Within DFT-r2SCAN, interstitial oxygen in amorphous indium gallium oxide (In:Ga = 1:1) (charge -2, as an oxide ion, with O bonded to Ga at 2.09 Å, In at 2.16 Å, In at 2.23 Å, In at 2.41 Å) (remark: a learned potential made the glass) is found to have a highest harmonic wavenumber of the defect with the host atoms frozen of 486 cm^-1 and a Bader charge of that O of -1.29 e.

Within r2SCAN with HSE06 band edges, Mn in an interstitial position (Mn_i) in 2H-AlN (remark: a lower state may be missing; less sure for a partly filled d or f shell; an unsure finite-size correction; the host's gap may be too narrow) is found to have a trap level Et − Ev (+3/+2) of 0.93 eV and a trap depth Ec − Et (+3/+2) of 4.67 eV.